compound; system; functional; remark; ΔG‡ component at 25 °C from the electronic energy in vacuum [kJ/mol]; ΔΔG‡_solv (continuum model, 25 °C) [kJ/mol]; ZPE contribution to ΔG‡ at 25 °C [kJ/mol]; thermal enthalpy contribution to the Gibbs free energy of activation at 25 °C [kJ/mol]; entropy correction (-TΔS) to the Gibbs activation energy at 25 °C [kJ/mol]
the aqueous cleavage of the Si-N bond of Si(NHSiH3)2(NH2)-NH2 (a cluster model of silicon nitride) by water (helped by NH3); 3 further explicit waters, etchant at 1 mol/L, associative path; ωB97M-V/SMD//B3LYP-D4; "this method missed its lab check; ωB97M-V's Si-N barriers are far below those from measured etch rates"; -11.2; 5.9; 12.5; -8.5; 73.6
H2PO4⁻-mediated Si–N bond breaking in the Si(NH2)F2-N(SiH3)2 cluster model of silicon nitride in water; plus 3 explicit H2O, etchant conc. 1 M, proceeding associatively; ωB97M-V/SMD//B3LYP-D4; "this method missed its lab check; rough, as its top isn't a saddle; ωB97M-V's Si-N barriers are far below those from measured etch rates"; -89.6; 59.3; 6.5; 0.2; 53.7